DFT results

Within PBEsol, BeSe₂ (Pa-3) (at 2 gigapascals) is found to have a H − H(Pnnm) of -37.40 meV per atom.